According to PBEsol, NaCdCO$_3$F (P-6m2, no. 187) has a ΔE$_f$ of -1.7 eV atom⁻¹.